Calculated properties

GaSrH<sub>5</sub> in P2<sub>1</sub>, #4 was studied in r²SCAN, where its formation energy from the elements equals -0.2 eV/atom.
Within r²SCAN, zinc-blende germanium carbide is found to have a formation energy from the elements of 0.4 eV/atom.
NiScP in Pnma, #62 was studied in r²SCAN, where its formation energy from the elements equals -1.3 eV/atom.
Within r²SCAN, Sc<sub>2</sub>CN in R-3m, #166 is found to have a formation energy from the elements of -1.2 eV/atom.
Within r²SCAN, AuBiO<sub>3</sub> in Pnma, #62 is found to have a formation energy from the elements of -0.7 eV/atom.
Within r²SCAN, InZrScN in P-6m2, #187 is found to have a formation energy from the elements of -1.3 eV/atom.
KAsH<sub>2</sub> in P2<sub>1</sub>/m, #11 was studied in r²SCAN, where its formation energy from the elements equals -0.3 eV/atom.
Within GGA-PBEsol, ZnNa<sub>2</sub>SiS<sub>4</sub> in I-4, #82 is found to have a formation energy from the elements of -1.0 eV/atom.
Ti<sub>2</sub>ZrO<sub>3</sub> in P-62m, #189 was studied in r2SCAN+rVV10, where its formation energy from the elements equals -2.9 eV/atom.
Within r2SCAN+U, CoAg<sub>2</sub>LiF<sub>6</sub> in I4/m, #87 (spin polarisation off) is found to have a formation energy from the elements of -2.0 eV/atom.
Within r²SCAN, iridium monoboride in P6<sub>3</sub>/mmc, #194 is found to have a formation energy from the elements of -0.2 eV/atom.
NbHgO<sub>3</sub> in P-31m, #162 was studied in r2SCAN+D4, where its formation energy from the elements equals -2.1 eV/atom.